{"compound": "melt-quenched amorphous S-Ge-Se (30 at.% Ge and 30 at.% Se, balance S)", "method": "r2SCAN with HSE06's shift", "remark": "a learned potential made the glass; this method failed a lab check: Tauc gap, between like materials", "calculated Tauc bandgap Eg [eV]": 2.123}
{"compound": "amorphous Ge13Se87", "method": "r2SCAN with HSE06's shift", "remark": "a learned potential made the glass; this method failed a lab check: Tauc gap, between like materials", "calculated Tauc bandgap Eg [eV]": 1.704}
{"compound": "melt-quenched amorphous Al₀.₆₂Ti₀.₃₈O₁.₆₉", "method": "r2SCAN with HSE06's shift", "remark": "a learned potential made the glass", "calculated Tauc bandgap Eg [eV]": 4.145, "RI at 633 nm": 1.990}
{"compound": "melt-quenched amorphous Si₀.₄₆Al₀.₂₅Ti₀.₂B₀.₀₉O₁.₈₃", "method": "r2SCAN with HSE06's shift", "remark": "a learned potential made the glass", "calculated Tauc bandgap Eg [eV]": 4.573, "RI at 633 nm": 1.650}
{"compound": "melt-quenched amorphous Si₀.₅₇Mg₀.₃₇Ge₀.₀₆O₁.₆₃", "method": "r2SCAN with HSE06's shift", "remark": "a learned potential made the glass", "calculated Tauc bandgap Eg [eV]": 5.672, "RI at 633 nm": 1.575}
{"compound": "melt-quenched amorphous Ta₀.₇₆Lu₀.₁₃Sc₀.₁₁O₂.₂₆", "method": "r2SCAN with HSE06's shift", "remark": "a learned potential made the glass", "calculated Tauc bandgap Eg [eV]": 4.710, "RI at 633 nm": 2.072}
{"compound": "melt-quenched amorphous hafnium silicon oxynitride (Hf₀.₈₁Si₀.₁₉O₁.₀₈₅N₀.₆₁)", "method": "r2SCAN with HSE06's shift", "remark": "a learned potential made the glass", "calculated Tauc bandgap Eg [eV]": 3.692, "RI at 633 nm": 2.242}
{"compound": "amorphous Si10Ge7Se83", "method": "r2SCAN with HSE06's shift", "remark": "a learned potential made the glass; this method failed a lab check: Tauc gap, between like materials", "calculated Tauc bandgap Eg [eV]": 1.726}
{"compound": "melt-quenched amorphous Hf₀.₆₆Si₀.₂₉Al₀.₀₅O₁.₉₇", "method": "r2SCAN with HSE06's shift", "remark": "a learned potential made the glass", "calculated Tauc bandgap Eg [eV]": 5.766, "RI at 633 nm": 1.918}
{"compound": "melt-quenched amorphous Si₀.₅₅Ge₀.₁₉Nb₀.₁₅Ga₀.₁₁O₂.₀₂", "method": "r2SCAN with HSE06's shift", "remark": "a learned potential made the glass", "calculated Tauc bandgap Eg [eV]": 5.143, "RI at 633 nm": 1.608}
{"compound": "melt-quenched amorphous Al₀.₅₆Hf₀.₄₄O₁.₇₂", "method": "r2SCAN with HSE06's shift", "remark": "a learned potential made the glass", "calculated Tauc bandgap Eg [eV]": 5.816, "RI at 633 nm": 1.896}
{"compound": "melt-quenched amorphous Sb₀.₄Se₀.₃₇Te₀.₂₃", "method": "r2SCAN with HSE06's shift", "remark": "a learned potential made the glass; this method failed a lab check: Tauc gap, between like materials", "calculated Tauc bandgap Eg [eV]": 1.036}
{"compound": "melt-quenched amorphous Nb₀.₁₆La₀.₁₄Te₀.₇O₂.₀₁", "method": "r2SCAN with HSE06's shift", "remark": "a learned potential made the glass", "calculated Tauc bandgap Eg [eV]": 3.793, "RI at 633 nm": 2.128}
{"compound": "amorphous Hf55Zr32Si13 oxide", "method": "r2SCAN with HSE06's shift", "remark": "a learned potential made the glass", "calculated Tauc bandgap Eg [eV]": 5.359, "RI at 633 nm": 2.065}
{"compound": "melt-quenched amorphous Se₀.₆₈S₀.₁₃Si₀.₁₂Ge₀.₀₇", "method": "r2SCAN with HSE06's shift", "remark": "a learned potential made the glass; this method failed a lab check: Tauc gap, between like materials", "calculated Tauc bandgap Eg [eV]": 1.747}
{"compound": "melt-quenched amorphous silicon barium boron aluminum oxynitride (Si₀.₅₇Ba₀.₁₈B₀.₁₅Al₀.₁O₁.₄₅₃N₀.₁₆₁)", "method": "r2SCAN with HSE06's shift", "remark": "a learned potential made the glass", "calculated Tauc bandgap Eg [eV]": 5.843, "RI at 633 nm": 1.602}
{"compound": "amorphous Al71Y18Si6P5 oxide", "method": "r2SCAN with HSE06's shift", "remark": "a learned potential made the glass", "calculated Tauc bandgap Eg [eV]": 6.162, "RI at 633 nm": 1.719}
{"compound": "melt-quenched amorphous Te₀.₅₃Si₀.₂₅Ge₀.₂₂", "method": "r2SCAN with HSE06's shift", "remark": "a learned potential made the glass; this method failed a lab check: Tauc gap, between like materials", "calculated Tauc bandgap Eg [eV]": 0.927}
{"compound": "melt-quenched amorphous Sn₀.₆₉Al₀.₃₁O₁.₈₄", "method": "r2SCAN with HSE06's shift", "remark": "a learned potential made the glass", "calculated Tauc bandgap Eg [eV]": 2.723, "RI at 633 nm": 1.979}
{"compound": "melt-quenched amorphous Hf₀.₆₄Al₀.₂₉Zr₀.₀₇O₁.₈₆", "method": "r2SCAN with HSE06's shift", "remark": "a learned potential made the glass", "calculated Tauc bandgap Eg [eV]": 5.474, "RI at 633 nm": 2.018}
{"compound": "melt-quenched amorphous Al₀.₄₂B₀.₂₉Si₀.₂₉O₁.₆₅", "method": "r2SCAN with HSE06's shift", "remark": "a learned potential made the glass", "calculated Tauc bandgap Eg [eV]": 6.662, "RI at 633 nm": 1.548}
{"compound": "melt-quenched amorphous Y₀.₅₈Ta₀.₄₂O₁.₉₂", "method": "r2SCAN with HSE06's shift", "remark": "a learned potential made the glass", "calculated Tauc bandgap Eg [eV]": 5.056, "RI at 633 nm": 2.042}
{"compound": "melt-quenched amorphous Si₀.₈₇Zr₀.₁₃Ox", "method": "r2SCAN with HSE06's shift", "remark": "a learned potential made the glass", "calculated Tauc bandgap Eg [eV]": 6.395, "RI at 633 nm": 1.527}
{"compound": "melt-quenched amorphous Te₀.₃₆Ge₀.₂₇Se₀.₂₇S₀.₁", "method": "r2SCAN with HSE06's shift", "remark": "a learned potential made the glass; this method failed a lab check: Tauc gap, between like materials", "calculated Tauc bandgap Eg [eV]": 0.899}